compound	case	method	remark	grafting energy per additional molecule between grafting densities of 3.75 and 4.28 nm⁻² (negative = favourable) [eV]
bare Pt(111)	ordered monolayer of the phosphonic acid C12H24F3O3P (R-PO(OH)2 → RPO3H* + ½ H2, R = 12,12,12-trifluorododecyl)	optB88-vdW on rev-vdW-DF2 geometries	not checked against measurements; a small difference, which magnifies errors	-2.2